Simulation summary

melt-quenched amorphous InGaZnO4 (quench rate 270 K/ps), O atom (neighbours Ga at 1.89 Å (which has 4 O), Ga at 1.97 Å (4 O), In at 2.16 Å (4 O); 2.27 Å from the defect) at an O vacancy (charge +2; the missing O was bonded to 2 In and 1 Ga; nearest metals Ga at 2.1 Å, In at 2.4 Å, In at 2.8 Å, Ga at 3.5 Å and In at 3.8 Å) by LAK with a full core hole on r2SCAN geometries (remark: such values missed their lab check; a learned potential made the glass; includes a lasting rearrangement of the glass) => chemical shift of the O K absorption edge onset vs. the same atom with the defect absent -0.13 eV, defect-induced shift of the same atom's O K-edge absorption centroid 0.13 eV